Computed values

a free-standing (110) film of 6 cation layers cut from tetragonal (P42/nmc) Hf0.5Zr0.5O2, indexed on a 3.6 × 3.6 × 5.2 Å cell, Hf and Zr in alternate planes, with 1 H2O taken up on each face per 26 Å² cell | r2SCAN+rVV10 (remark: not checked against measurements; it may have no barrier to the lower form; only metastable) | effective coordination number in cation layer 1 (counted from the surface, mean of both faces): 6.2 | effective coordination number in cation layer 2 (counted from the surface, mean of both faces): 6.85 | effective coordination number in cation layer 3 (counted from the surface, mean of both faces): 6.55
CH₂CHCH₂NC(ads) → CH₂CHCHNC(ads) + H(ads) on Ni-terminated δ-Ni₂Si(100) (axes b < a < c) | harmonic transition-state theory on r2SCAN+rVV10//rev-vdW-DF2 (remark: the same calculation in rev-vdW-DF2 missed its lab check on barriers) | log10 of the forward rate constant in s⁻¹ (200 °C): 4.8 | log10 of the forward rate constant in s⁻¹ (300 °C): 6.2 | log10 of the forward rate constant in s⁻¹ (400 °C): 7.2 | log10 of the backward rate constant in s⁻¹ (300 °C, per site at unit coverages): 7.9
As_2O≡Ga• centre near the interface of Al₂O₃ on Ga-terminated GaAs(001), 0.8 Å into the GaAs from interface 1, the upper cation-terminated (001) face of GaAs against Al2O3, total charge 0, reaction: Ga-H + HF → Ga-F + H2 | RPBE (remark: one path at one site in one model; not checked against measurements) | energy of the transition state relative to the neutral passivated site alone and HF in the gas: 1.46 eV | reaction energy from separated reactants to separated products: -1.08 eV
Fd-3m Ge_(1−x)Sn_x with x = 0.463% (2.0×10²⁰ substitutional Sn atoms per cm³), neutral dopants in a periodic supercell, undoped r2SCAN lattice parameters, without SOC, CBM taken at L | TASK on r2SCAN geometries (remark: not checked against measurements) | number of free carriers per dopant in the host's bands: 0.00
vacuum-separated HfO₂ (111) slab containing 5 cation planes and constructed from the non-centrosymmetric orthorhombic structure (space group Pca2_1), polar c axis, 1×2 supercell, 1 F⁻ adsorbed on the positive surface and as many O replaced by F on the negative surface per 90 Å² cell | r2SCAN+rVV10 (remark: not checked against measurements; the k-mesh can miss a band edge) | ionisation energy (polarization's positive face): 6.42 eV | ionisation energy (polarization's negative face): 7.12 eV | electron affinity (polarization's positive face): 2.57 eV | electron affinity (polarization's negative face): 3.28 eV | calculated band gap (counting any surface states): 3.84 eV
MgO, (B(Mg) + F(O)) complex, most stable geometry for each charge state | DFT (r2SCAN) (remark: not checked against measurements) | transition level above valence band (+2/+1): 4.25 eV | pressure coefficient of the transition level's height above the valence band (+2/+1): -15 meV/GPa | pressure coefficient of the transition level's depth below the conduction band (+2/+1): 77 meV/GPa
the reaction acac* + H2O* → Hacac* + OH* on Ir(211), Hacac: acetylacetone (enol), acac: acetylacetonate | rev-vdW-DF2 (remark: not checked against measurements) | reaction energy (each species adsorbed separately): -0.14 eV
α-cristobalite SiO2(101) with 4.9 single silanols per nm², N atom (in C5H15N2Si; bonded to 2 C and Si; accepting an H bond from O) of the adsorbed product of the step O-H* + SiMe2(NMe2)2 → O-SiMe(NMe2)2* + CH4, coverage 0.61 per nm² | r2SCAN+rVV10 (remark: the product may have lower forms) | shortest bond length N-C: 1.46 Å | longest bond length N-C: 1.47 Å | bond length N-Si: 1.75 Å | hydrogen-bond length from H to its acceptor (accepted from O): 1.65 Å | height above the adsorbate-free surface's top heavy atom: 1.7 Å
HCl adsorbed on Si-terminated CoSi2(111) precovered with 2.0 Co(Cp) per nm², surface cell area 1.49 nm² | optB88-vdW//rev-vdW-DF2 (remark: the same calculation in rev-vdW-DF2 missed its lab check on clean surfaces) | adsorption energy (negative if bound): -0.65 eV
NbAu₂ (P6/mmm, no. 191), J ⟂ [0001] within the (112̄0) surface plane, single crystal, Fuchs-Sondheimer-type diffuse surfaces with p = 0 | PBEsol + a Boltzmann size-effect model (remark: not checked against measurements; its bulk resistivity comes from a calculation that missed its lab check; the phonons aren't converged; the lattice has imaginary phonons at 295 K in one or more functionals) | thin-film resistivity at 295 K (5 nm thick): 53.4 μΩ cm | thin-film resistivity at 295 K (10 nm thick): 39.0 μΩ cm | thin-film resistivity at 295 K (20 nm thick): 31.3 μΩ cm
interstitial C at the coincidence interface of C54 TiSi2(001) with Si-terminated 3C-SiC(111), one solute per 0.59 nm² of interface, 3:7 surface-cell match, rotation angle 10.7°, SiC under 1.6% and 1% in-plane strain, a shortest, c longest | RPBE (remark: not checked against measurements; an idealized interface, with no sites tried inside the SiC) | segregation energy from an interstitial site in bulk TiSi2 (negative if bound) (most stable site): -1.79 eV
one Pd atom on a freestanding ML h-BN membrane with a single N-site vacancy (V_N) | r2SCAN+rVV10 (remark: not checked against measurements) | barrier to pass through the sheet from where it lands (from above): 3.78 eV | barrier to pass through the sheet from where it lands (from below): 3.78 eV
bond scission of adsorbed RhHF₅ that gives RhF₅* and H* on rhodium (111) | rev-vdW-DF2 (remark: this method missed its lab check) | activation barrier from the adsorbed reactant: 0.03 eV
single W atom adsorbed on a two-monolayer pseudomorphic W film on Mo(110) | transition-state theory on RPBE with r2SCAN+rVV10's prefactor (remark: not checked against measurements; the added element's arrangement is assumed) | rate per path of hopping in the easiest direction (25 °C): 0.00087 s⁻¹ | rate per path of hopping in the easiest direction (100 °C): 1.0 s⁻¹ | rate per path of hopping in the easiest direction (250 °C): 3200 s⁻¹ | rate per path of hopping in the easiest direction (400 °C): 280000 s⁻¹
K adatom on free-standing monolayer phosphorene | rev-vdW-DF2 (remark: depends on the cell's size; a carrier spreads over the cell; not checked against measurements) | binding energy of the free neutral atom to the sheet (positive if bound): 1.89 eV
rearranged form of amorphous Si3N4 with NH2 and NH, recoil ejection of H from the surface, kick along the outward normal to the H atom, which has 1 H-N bond to the surface and is outermost, 1.16 nm² cell at 0 K | DFT (r2SCAN) (remark: a learned potential made the glass) | length of its H-N bond to the surface (before the kick): 1.01 Å | Bader charge of the kicked H (before the kick): 0.44 e | mean Bader charge of the N bonded to it (before the kick): -1.63 e
alpha-Al₂O₃, (C(Al) + Vac(O)) complex, charge +1, C1 symmetry, atom: the defect's C, with 2 O as neighbours | DFT (r2SCAN) | on-site force constant (stiffest axis, with all other atoms held): 39.3 eV/Å² | on-site force constant (middle axis, with all other atoms held): 34.8 eV/Å² | on-site force constant (softest axis, with all other atoms held): 10.9 eV/Å²
the reaction HI* → H* + I* on Si-terminated TaSi2(10-12) | harmonic transition-state theory on optB88-vdW//rev-vdW-DF2 (remark: the same calculation in rev-vdW-DF2 missed its lab check on barriers) | log10 of the forward rate constant in s⁻¹ (200 °C): 11.8 | log10 of the forward rate constant in s⁻¹ (300 °C): 11.8 | log10 of the forward rate constant in s⁻¹ (400 °C): 11.9 | log10 of the reaction probability per collision from the gas (300 °C): -0.2
gaseous Me2S⁺, doublet, cation of: dimethyl sulfide | ωB97X-D3(BJ) | Hirshfeld charge on each CH3 group: 0.26 e | Hirshfeld charge on the S atom: 0.48 e | Hirshfeld spin population on each CH3 group: 0.10 | Hirshfeld spin population on the S atom: 0.80
reaction Ti(N(CH3)2)4* → Ti(CH3NCH2)(N(CH3)2)3* + H* on Si-terminated C54-TiSi2(111) | harmonic transition-state theory on optB88-vdW//rev-vdW-DF2 (remark: the same calculation in rev-vdW-DF2 missed its lab check on barriers; the barrier may be too low, as DFT didn't follow the whole path) | log10 of the forward rate constant in s⁻¹ (200 °C): 0.3 | log10 of the forward rate constant in s⁻¹ (300 °C): 2.4 | log10 of the forward rate constant in s⁻¹ (400 °C): 3.8 | log10 of the backward rate constant in s⁻¹ (300 °C, per site at unit coverages): 4.2 | log10 of the reaction probability per collision from the gas (300 °C): -3.9
a free-standing (111) film of 5 cation layers cut from polar orthorhombic (Pca21) ZrO2, polar axis c, at -1.5% biaxial strain, with 1 × (OH⁻ added on the positive face and H⁺ added on the negative face) per 44 Å² cell | r2SCAN+rVV10 (remark: not checked against measurements) | mean cation Bader charge in cation layer 1 (counted from the polarization's positive face): 2.65 e | mean cation Bader charge in cation layer 2 (counted from the polarization's positive face): 2.68 e | mean cation Bader charge in cation layer 3 (counted from the polarization's positive face): 2.68 e | mean cation Bader charge in cation layer 4 (counted from the polarization's positive face): 2.68 e | mean cation Bader charge in cation layer 5 (counted from the polarization's positive face): 2.65 e
bare α-MoO3(010), ligand transfer O* + BF3 → O-BF2* + F*, which hands F to a top Mo atom (originally bonded to 6 O), 1.29 nm² cell | RPBE//r2SCAN+rVV10 (remark: not checked against measurements; the slab may be too thin) | adsorption energy before reaction (negative if bound): 0.23 eV
H₃O⁺-promoted acid hydrolysis of the B–O bond of the BF₂–OSi(OH)₃ cluster in water (model of borosilicate glass), with 3 extra explicit water molecules and 1 M etchant, via an associative route | PBE0-D3(BJ)/SMD//B3LYP-D4 (remark: this method missed its lab check; rough, as its top isn't a saddle; a lower path may exist; probably too high, as the hydronium must stay beside the bond) | Gibbs energy barrier at 25 °C (largest rise from the reactants or any minimum reached first): 43.5 kJ/mol | log10 of the Eyring rate per bond in s⁻¹ (25 °C, 1 mol/L of etchant): 5.2
amorphous In-Ga-Zn oxide (In:Ga:Zn = 4:1:1), Zn atom (bonded to 5 O; 2.70 Å from the defect) at an O vacancy (charge +2; the missing O was bonded to 3 In and 1 Zn; nearest metals In at 2.3 Å, In at 2.4 Å, In at 2.4 Å, Zn at 2.7 Å and Ga at 3.6 Å) | LAK on r2SCAN geometries (remark: such values missed their lab check; a learned potential made the glass; includes a lasting rearrangement of the glass) | quadrupole coupling C_Q of ⁶⁷Zn: -26.8 MHz